{"formula": "Al2Pt3Co3", "sg": "Fmmm", "case": "without spin polarization", "xc": "GGA-PBE", "remark": "doubtful: it includes the strain energy of another functional's geometry", "energy relative to the ferromagnetic start [meV per Co atom]": 105.0}
{"formula": "Zn3SSe2", "sg": "I-4m2", "xc": "GGA-PBE", "shear modulus (Hill average) [GPa]": 28.74, "Young's modulus (Hill average) [GPa]": 74.45, "elastic constant C11 [GPa]": 106.4, "elastic constant C12 [GPa]": 27.53, "elastic constant C13 [GPa]": 48.44}
{"formula": "ordered Cd0.25Zn0.75O", "sg": "P3m1", "case": "uniaxial ε_[0001] = +4.5%, ε⊥ = 0", "xc": "GGA-PBEsol", "lowest optical phonon at the zone centre (negative if imaginary) [cm⁻¹]": 50.95}
{"formula": "MoNbN2", "sg": "P-6m2", "xc": "GGA-PBEsol", "elastic constant C13 [GPa]": 217.2, "elastic constant C33 [GPa]": 754.4, "elastic constant C44 [GPa]": 166.5}
{"formula": "EuH2 (europium(II) hydride)", "sg": "Fm-3m", "xc": "GGA-PBEsol", "net magnetic moment [μB/atom]": 2.31}
{"formula": "GaCuCoSb", "sg": "Pmc2_1", "case": "under biaxial strain of +2% in the (001) plane, other dimensions fixed", "xc": "GGA-PBEsol", "density of states within about 0.2 eV of the Fermi level [states/eV per atom]": 0.367, "energy relative to the unstrained cell [meV/atom]": 8.309, "mean in-plane stress, positive in tension [GPa]": 4.157}
{"formula": "CrVB7C", "sg": "Pm", "case": "ε_biax = +1.5% in the (001) plane", "xc": "AM05", "density of states within about 0.2 eV of the Fermi level [states/eV per atom]": 0.129, "energy relative to the unstrained cell [meV/atom]": 6.450, "mean in-plane stress, positive in tension [GPa]": 9.361}
{"formula": "SnGe3Si2N8", "sg": "Pm", "xc": "HSE", "computed smallest direct gap [eV]": 3.719}